With LDA (VWN), we obtain for the (001) surface of rock-salt CrN [Fm-3m] (4.1 Å film) (remark: not the ground state; doubtful) a magnetic moment per atom of 0.0 μ_B/atom.
Calculations on a (0001)-oriented surface of hexagonal VAu₃ [P6₃/mmc, No. 194] (4.6 Å film) with r2SCAN meta-GGA (remark: not the ground state) yield a magnetic moment per atom of 0.8 μ_B/atom.
With r2SCAN meta-GGA, we obtain for orthorhombic MoAu₅ [Amm2, No. 38] a magnetic moment per atom of 0.2 μ_B/atom.
With PBEsol+SOC, we obtain for trigonal Sc₄Co₆InGa [P3̄m1, No. 164] (remark: doubtful) a magnetic moment per atom of 0.1 μ_B/atom.